DFT results

HSE predicts that In₂RuY₆ [P-62m] has an electronic density of states near the Fermi level (within about 0.4 eV) of 0.884 states/eV per atom. LDA predicts that Zr₃C₂Sn MAX phase has an electronic density of states near the Fermi level (within about 0.4 eV) of 0.274 states/eV per atom. HSE gives AgIrBa₂N [P4/mmm] an electronic density of states near the Fermi level (within about 0.4 eV) of 0.339 states/eV per atom. HSE gives neutral V_Ir (next to 4 Ir and 6 Zn) in Zn₇Ir₅Sr [C2] (26-atom cell) an electronic density of states near the Fermi level (within about 0.4 eV) of 0.353 states/eV per atom. LDA predicts that Pb_Sn in SnIrNb₆ [Pm-3] (1 in 4) has an electronic density of states near the Fermi level (within about 0.4 eV) of 1.060 states/eV per atom. AM05 predicts that In₂AgMnSe₂S₂ [Fmm2] has an electronic density of states near the Fermi level (within about 0.4 eV) of 0.304 states/eV per atom, a spin polarisation near the Fermi level of -52.44 % and a maximum local spin moment of 3.872 Bohr magnetons. HISS gives Ba5SrZn6Ga2 [P1] (middle pair) an electronic density of states near the Fermi level (within about 0.4 eV) of 0.677 states/eV per atom. HSE predicts that P_Sb in Zr₅Sb₃As [P6₃/mcm] (1 in 12) has an electronic density of states near the Fermi level (within about 0.4 eV) of 0.436 states/eV per atom.